According to a collision-limit estimate on CCSD(T)//PBE0-D3(BJ), the gas-phase reaction IrCp(CO)(py) → IrCp(py) + CO (py: pyridine) (remark: not checked against measurements) has a log10 of an upper bound on the high-pressure rate constant in s⁻¹ (200 °C) of 5.9, a log10 of an upper bound on the high-pressure rate constant in s⁻¹ (300 °C) of 7.9 and a log10 of an upper bound on the high-pressure rate constant in s⁻¹ (400 °C) of 9.2. According to PBEsol ΔSCF on r2SCAN+rVV10 geometries, a surface Al atom (bonded to F and 3 N; 1.7 Å below the surface's top heavy atom; one of 3 alike) of AlN(0001), with three F for every four top Al atoms (remark: its lab check passed, but had no case like this; the slab has an unscreened polarization field; its calibration, in a metal, may not carry over) has a core-level Al 2p3/2 binding energy (from the vacuum level, calibrated to one measured line) of 79.89 eV. According to optB88-vdW//PBE0-D3(BJ), the gas-phase reaction Ti(CH3)2Cp2 → Ti(CH2)Cp2 + CH4 (remark: the same calculation in ωB97M-V missed its lab check on main-group barriers) has an activation enthalpy at 298 K (one step) of 113.5 kJ/mol. At the r2SCAN+rVV10 level, the 4-cation-layer rutile (P42/mnm) TiO$_{2}$(110) slab in vacuum (2 by 1 cell, each surface having taken up 4 H$_{2}$O for every 38 Å²) (remark: not checked against measurements; these methods wrongly put other TiO2 phases below rutile) shows an energy relative to the bulk rutile (P42/mnm) phase and free H2O at 0 K of -210.6 meV per cation. According to r2SCAN+rVV10, a gain peak (mostly the N-H stretch of hydrogen-bonded NH bonded to two Si; the higher in wavenumber of 2 such) in the infrared difference spectrum (after less before, reacting groups only, field normal to the surface, 20 cm-1 line width) of the step N-H* + Si(nPr)Cl3 → N-Si(nPr)Cl2* + HCl on β-Si3N4(0001) with 6.0 NH2 and 6.0 NH per nm² (1.5 nm² cell) (remark: such values missed their lab check in r2SCAN+rVV10; the product may have lower forms) has a harmonic wavenumber of 3309 cm-1. At the PBEsol + Landauer transport level, Ta on the Al site at the Σ3 (112)[1$\bar{1}$0] symmetric tilt grain boundary of CsCl-type RuAl (with 2.29 solute atoms per square nanometre) (remark: the same calculation in r2SCAN missed its lab check on pure metals' clean boundaries; may not be converged) shows a specific resistance added to the clean boundary's of 0.086 fΩ m², a specific resistance of 0.708 fΩ m², a mean electron reflection probability of 49.2 % and a Landauer conductance per area of 0.6945 ×10¹⁵ S/m². At the r2SCAN on r2SCAN+rVV10 geometries level, a Cl atom (bonded to Si of the surface) of reacted HfCl4 (split into Cl3FHf (with F from the slab, on F) and Cl (on Si)) on fully F-covered Si(111) (one terminal F per top Si) (0.87 nm⁻² coverage) (remark: an idealized termination; other products may be lower) shows a Bader charge of Cl (ground state) of -0.71 e, a Bader charge of Cl (with the core hole, counting its charge) of -0.01 e and an adsorbate's gain of Bader electrons with the core hole (which overstates the charge transfer) of 0.24. At the PBEsol ΔSCF on r2SCAN+rVV10 geometries level, a C atom (in C3H5O2; bonded to 2 O and C) of reacted EtCOOH (split into C3H5O2 (on Zr) and H (on O)) on ($\bar{1}$11)-oriented monoclinic ZrO$_{2}$ after surface hydroxylation (4.5 × 10¹⁴ OH/cm² in bridging sites) (0.75 nm⁻² coverage) (remark: its lab check passed, but had no case like this; other products may be lower; less sure, as electrons probably drifted into a level that the hole pulls down) shows a core-level C 1s binding energy (from the vacuum level of the adsorbate-free surface, calibrated to one measured line) of 293.02 eV. According to r2SCAN, a Ga atom (bonded to 4 O; to 5 O without the defect; 3.41 Å from the defect) at interstitial H (charge -1; as H on metal; nearest metals Zn at 1.6 Å, Zn at 1.8 Å, Ga at 2.8 Å, Ga at 2.9 Å and Ga at 3.1 Å) in gallium zinc oxide (amorphous, 1 Ga per 2 Zn) (remark: not checked against measurements; a learned potential made the glass; usually not the lowest form at this charge; without the cell's charged background, about 0.2 eV higher per unit of positive charge; with the core hole its sign may differ) has an initial-state Ga 1s binding-energy shift (relative to its element's mean in the defect-free film) of 0.29 eV and an initial-state Ga 1s binding-energy shift (relative to the same atom without the defect) of -0.16 eV. At the HSE06 on r2SCAN+rVV10 geometries level, a free-standing (110) film of 4 cation layers cut from tetragonal (P42/nmc) HfO2 (indexed on a 3.6 × 3.6 × 5.2 Å cell, in-plane lattice relaxed, with areas as cut, bare, held to its symmetry) (remark: not checked against measurements) shows an energy of the crystal that it was cut from relative to the bulk monoclinic (P21/c) phase of 154.7 meV per cation. According to r2SCAN, substitutional Sn on the Si site at the C core of the basal 30° Shockley partial dislocation in SiC in No. 186 (4H polytype, Burgers vector 1/3⟨1-100⟩, line along ⟨11-20⟩, glide plane (0001), core structure: glide set, with its core atoms paired along the line, one defect per 12.3 Å of line) (remark: this method missed its lab check in Si) has a binding energy to the dislocation (positive if they attract, charge 0) of 0.79 eV. At the r2SCAN level, (101) cleavage of NiSi in No. 62 (isostructural with MnP, b axis shortest and c longest, split between layers 0.71 Å apart to give two silicon-terminated surfaces) shows a traction (at a rigid opening of 1.4 Å) of 14.0 GPa, a traction (at a rigid opening of 1.9 Å) of 4.96 GPa, a traction (at a rigid opening of 2.6 Å) of 1.91 GPa and a traction (at a rigid opening of 3.6 Å) of 0.72 GPa.